Simulation summary

| crystal | space group | system | functional | remark | result | experiment |
|---|---|---|---|---|---|---|
| 1T-HfS2 | P-3m1 | - | DFT-LDA | - | calculated widest gap near the Fermi level 0.889 eV; calculated gap between filled and empty levels 0.889 eV | band gap 2.0 eV (indirect) |
| Ba₂Ag₄Sn₃Ge (barium silver tin germanide) | Amm2, No. 38 | - | DFT (PBEsol) | - | volume 25.0 Å³ per atom | - |
| Ag3Cu | P-6m2 | (11-20) surface, 7.0 Å film | r2SCAN+D4 | doubtful: the cells may differ in a second way, such as a distortion that only some of them made, so their differences needn't come from the stated change | work function 4.27 eV | - |
| La₄AsTe₃ | R3̄m, No. 166 | neutral missing lanthanum atom (v_La) (next to 3 As and 3 Te), 32-atom cell | DFT (PBEsol) | - | density of states within about 0.4 eV of the Fermi level 0.517 states/eV per atom | - |
| intermetallic Ca₂YAl₉ | R3̄m, No. 166 | neutral missing aluminum atom (v_Al) (site 3 of 3), 48-atom cell | r2SCAN meta-GGA | - | density of states within about 0.4 eV of the Fermi level 0.401 states/eV per atom | - |
| Heusler GaMnCo₂ | - | aluminum replacing manganese (Al_Mn), 1 in 8 | DFT (PBEsol) | - | density of states within about 0.4 eV of the Fermi level 0.691 states/eV per atom; spin polarisation near the Fermi level 56.98 %; net spin moment of the cell 28.63 μB; largest spin moment on one atom 2.689 μB | - |
| intermetallic CoPdAu₂Sn₄ | C2/m, No. 12 | - | BLYP | - | density of states within about 0.2 eV of the Fermi level 0.528 states/eV per atom | - |
| MgPd6Zn5 | Cmmm | - | r2SCAN+D3(BJ) | - | volume 13.9 Å³ per atom | - |
| Ti₈C₅ (titanium carbide) | R3̄m, No. 166 | tantalum replacing titanium (Ta_Ti) (3-fold site), 1 in 16 | DFT (PBEsol) | - | density of states within about 0.4 eV of the Fermi level 0.459 states/eV per atom | - |
| CdMnBr4 | R-3m | neutral Cd vacancy, 24-atom cell | PBEsol+DMFT | - | largest lasting moment of a d shell in the paramagnet 4.864 μB; largest instantaneous moment of a d shell 4.878 μB | - |
| PbHfO₃ (lead hafnium oxide) | C2/m, No. 12 | (110) face, 11.2 Å film | r2SCAN+rVV10 | - | electron affinity 2.28 eV | - |
| Zn₂Sr₂Sb₂O | P6₃/mmc, No. 194 | neutral strontium self-interstitial (Srᵢ), 42-atom cell, from the pure elements | r2SCAN+D3(BJ)-ATM | doubtful | formation energy 2.06 eV | - |
| Cd2Zn4SeTe5 | P1 | B substituting for Zn (site 1 of 4), 1 in 8 | r2SCAN meta-GGA | - | substitution energy 3.64 eV | - |
| intermetallic TaCoCuAl | F4̄3m, No. 216 | - | mBJ | - | calculated gap between filled and empty levels 0.172 eV | - |
| NiCO₅ | P1, No. 1 | - | r2SCAN+rVV10 | - | volume 10.8 Å³ per atom | - |
| (010) CdMgSeTe surface | Cc, No. 9 | 4.4 Å film | r2SCAN+D3(BJ)-ATM | - | surface energy 0.38 J/m² | - |